Computed values

Q: What does r²SCAN give for LiSrBiS3 [P21/m]?
A: The principal EFG component V<sub>zz</sub> at the Li site is 0.044 ×10²¹ V/m², the EFG asymmetry parameter η at the Li site is 0.16, the Li quadrupolar coupling constant C<sub>Q</sub> (absolute value) is 0.042 MHz, the highest nuclear quadrupole resonance frequency of lithium is 0.021 MHz, the principal EFG component V<sub>zz</sub> at the Sr site is 2.63 ×10²¹ V/m² and the EFG asymmetry parameter η at the Sr site is 0.53.

Task: estimate the r²SCAN result for Ag<sub>2</sub>Zn(SCN)<sub>4</sub> [C2/c].
Answer: shear modulus of elasticity 6.5 GPa, Young's modulus (Y) 16.7 GPa, Poisson's ratio 0.28, density ρ 2.81 g/cm³, bulk modulus 10.1 GPa and A<sub>U</sub> 1.7

Task: estimate the r2SCAN+rVV10 result for TlMgBr<sub>3</sub> [Pnma].
Answer: principal EFG component V<sub>zz</sub> at the Tl site -4.61 ×10²¹ V/m², EFG asymmetry parameter η at the Tl site 0.18, principal EFG component V<sub>zz</sub> at the Mg site -0.42 ×10²¹ V/m², EFG asymmetry parameter η at the Mg site 0.86, Mg quadrupolar coupling constant C<sub>Q</sub> (absolute value) 2.03 MHz and highest nuclear quadrupole resonance frequency of magnesium 0.551 MHz

Q: What does HSE06 give for NaSr<sub>2</sub>WO<sub>6</sub> [P2<sub>1</sub>/c]?
A: The calculated energy gap is 0.84 eV.

Q: What does r²SCAN give for ErSi (erbium monosilicide) [Pnma]?
A: The electronic density of states at the Fermi level N(E<sub>F</sub>) is 0.42 per eV per atom.

Task: estimate the r2SCAN+rVV10 result for Rb<sub>2</sub>KAcCl<sub>6</sub> [P2<sub>1</sub>/c].
Answer: principal EFG component V<sub>zz</sub> at the Rb site 2.18 ×10²¹ V/m², EFG asymmetry parameter η at the Rb site 1, Rb quadrupolar coupling constant C<sub>Q</sub> (absolute value) 7.03 MHz, highest nuclear quadrupole resonance frequency of rubidium 4.06 MHz, principal EFG component V<sub>zz</sub> at the K site 0.65 ×10²¹ V/m² and EFG asymmetry parameter η at the K site 0.77

Task: estimate the r²SCAN result for YScRhCu [F-43m].
Answer: ε<sub>2</sub> at 3 eV excluding the intraband (Drude) term 8.4 and ε<sub>2</sub> at 5 eV excluding the intraband (Drude) term 10

Q: What does r2SCAN shifted to the HSE06 gap give for NaLi<sub>2</sub>AlH<sub>6</sub> [R3]?
A: The optical absorption edge at 1 μm⁻¹ (direct transitions only) is 5.49 eV, the calculated absorption onset relative to the band gap is 0.76 eV, the optical absorption edge at 10 μm⁻¹ (direct transitions only) is 5.69 eV, the α at 589 nm (direct transitions only) is 0.00 per μm and the theoretical maximum power conversion efficiency of a 0.5 μm thick solar cell from direct absorption is 0.0 %.

Q: What does r²SCAN give for BaNiSi [Pnma]?
A: The real part of the dielectric function at 633 nm is 0.47 and the dielectric loss factor ε″ at 633 nm wavelength is 9.7.

Task: estimate the r²SCAN result for Sc3Rh4 [R-3].
Answer: principal EFG component V<sub>zz</sub> at the Sc site -0.89 ×10²¹ V/m², EFG asymmetry parameter η at the Sc site 0.10, Sc quadrupolar coupling constant C<sub>Q</sub> (absolute value) 4.73 MHz and highest nuclear quadrupole resonance frequency of scandium 1.01 MHz

Task: estimate the r²SCAN result for Mo<sub>3</sub>Cr<sub>4</sub> [I4/mmm].
Answer: maximum integrated spin magnetization within an atomic sphere 2.11 Bohr magnetons

Task: estimate the r2SCAN+rVV10 result for CsNaZnS<sub>2</sub> [C2/c].
Answer: energy above the hull (EAH) 0.0 meV/atom, cohesive energy of the solid 3.19 eV/atom and density ρ 3.68 g/cm³